DFT results

IrCuZn6 (P4/mmm)
functional: r2SCAN
E_f: -0.2 eV atom⁻¹

uranyl sulfate (C2/m)
functional: r2SCAN+rVV10
E_f: -2.4 eV atom⁻¹
observed: UO2(SO4) (β, P21/c): formation enthalpy -1845.6 kJ/mol (298.15 K, solution calorimetry)